Compound; Case; Theory; Remark; Quadrupole coupling C_Q of ¹⁷O [MHz]
low-density amorphous InGaZnO4 (5.53 g/cm³); "O atom (bonded to 3 In; 2.79 Å from the defect) at interstitial H (charge -1; as H on metal; nearest metals Zn at 1.6 Å, Ga at 2.0 Å, Zn at 3.0 Å, Zn at 3.1 Å and In at 3.2 Å)"; LAK on r²SCAN geometries; "such values missed their lab check; a learned potential made the glass; usually not the lowest form at this charge"; 3.11